Calculated properties

monoclinic zirconia in P2₁/c, (Ga_{Zr} + Ta_{Zr}) complex, charge 0, atom: Ta with 7 O at 1.94 to 2.28 Å, part of the defect; PBEsol ΔSCF on r2SCAN geometries (remark: such values missed their lab check, which had only other elements; the frozen core may make Ta's shifts 10 to 20% too large); Ta 4f BE shift referenced to the tantalum-on-zirconium defect with charge +1: -0.36 eV